DFT results

We ran HISS on the (100) surface of SrMgIn3 (I-4m2) (4.7 Å film) (remark: doubtful) and found that its electron work function is 3.47 eV.
When BaAg5Ga2(010) surface (Immm, no. 71) (t_film = 7.5 Å) is calculated with PBEsol, the electron work function is 3.69 eV.
When RuIr2Co(010) surface (Cm, no. 8) (t_film = 6.7 Å) is calculated with PBEsol, the electron work function is 4.77 eV.
We ran PBEsol on CoAl6Ge2(10-10) surface (P-62m, no. 189) (t_film = 5.7 Å) (remark: doubtful) and found that its electron work function is 4.37 eV.
When SrTl(110) surface (Pm-3m, no. 221) (t_film = 8.5 Å) is calculated with HSE06, the electron work function is 3.23 eV.
We ran HSEsol+SOC on CuGe(11-20) surface (P63/mmc, no. 194) (t_film = 11.3 Å) and found that its electron work function is 4.67 eV.
We ran r²SCAN+D3(BJ)-ATM on Rh3Cu7(110) surface (C2/m, no. 12) (t_film = 3.5 Å) and found that its electron work function is 4.78 eV.
When the (010) surface of Hf6CoPd2 (Amm2) (6.9 Å film) is calculated with PBEsol, the electron work function is 4.10 eV.
When V3Ni2(110) surface (I4/mmm, no. 139) (t_film = 5.3 Å) is calculated with BLYP, the electron work function is 3.51 eV.
We ran PBEsol on the (010) surface of TaAu5 (Amm2) (7.0 Å film) and found that its electron work function is 4.92 eV.
We ran PBEsol on TaIrCo(10-10) surface (P63/mmc, no. 194) (t_film = 7.3 Å) and found that its electron work function is 3.80 eV.
When a (11-20) film of LaYO2 (ca. 13 Å thick, in the ordered crystal's own setting) is calculated with rMS-RPBEl, the electron work function is 2.16 eV.
When a (100) film of Ba3Al2GeSi (around 11 Å in thickness, indices relative to the ordered structure's axes, outermost Al exchanged for Mg) is calculated with vdW-DF2, the electron work function is 2.30 eV.
We ran LDA on AgCuHgSiS4(100) surface (I-4, no. 82) (t_film = 13.8 Å) and found that its electron work function is 5.72 eV.
We ran r²SCAN+SOC on a (001) film of Pt2Cu (ca. 11 Å thick, outermost platinum exchanged for nickel) and found that its electron work function is 4.60 eV.
When SrZn(001) surface (Pnma, no. 62) (t_film = 9.3 Å) is calculated with r2SCAN, the electron work function is 2.65 eV.
When WMoIrAg(010) surface (Pmm2, no. 25) (t_film = 20.2 Å) is calculated with r²SCAN+SOC, the electron work function is 4.94 eV.
We ran MS-PBEl on TaPd3(001) surface (Pmmn, no. 59) (t_film = 14.5 Å) and found that its electron work function is 4.67 eV.
When Y3Ru2Au(110) surface (P4/mmm, no. 123) (t_film = 12.0 Å) is calculated with rev-vdW-DF2, the electron work function is 3.85 eV.
We ran HSE06 on a (001) film of Zr3Sn (ca. 10 Å thick, outermost tin exchanged for germanium) and found that its electron work function is 3.87 eV.
We ran HSE06 on the (100) surface of Nb2WTiO8 (Cmmm) (10.2 Å film) and found that its electron work function is 3.92 eV.
We ran r2SCAN on Zr4FeCu3(110) surface (P4/mmm, no. 123) (t_film = 6.8 Å) (remark: doubtful) and found that its electron work function is 3.87 eV.
We ran HSE06 on Sc2Ti2Ge2N(100) surface (I4/mmm, no. 139) (t_film = 6.0 Å) and found that its electron work function is 3.76 eV.
When the (110) surface of Ca2ScPd3 (P4/mmm) (9.5 Å film) is calculated with BEEF-vdW, the electron work function is 3.28 eV.
We ran BEEF-vdW on the (001) surface of Y6AuAg5 (P2/m) (15.2 Å film) and found that its electron work function is 3.51 eV.
When Fe2Ni7(0001) surface (P-31m, no. 162) (t_film = 6.0 Å) is calculated with HSE06, the electron work function is 4.09 eV.
We ran PBEsol on Ca2PdAu(110) surface (Fm-3m, no. 225) (t_film = 7.5 Å) and found that its electron work function is 3.05 eV.
When a sheet of tantalum(IV) telluride (P-6m2, no. 187) (thickness of 2 layers) is calculated with LDA, the electron work function is 5.28 eV.
We ran r2SCAN on the (100) surface of Ru3Rh (Imm2) (5.4 Å film) and found that its electron work function is 4.56 eV.
When Ni2AgCu5(110) surface (Pmm2, no. 25) (t_film = 10.4 Å) is calculated with PBEsol, the electron work function is 4.98 eV.
When SrPdMnGe2(100) surface (I-4m2, no. 119) (t_film = 4.3 Å) is calculated with HSE06, the electron work function is 3.38 eV.
We ran r2SCAN on Ti8C2N3(110) surface (C2/m, no. 12) (t_film = 15.3 Å) and found that its electron work function is 3.33 eV.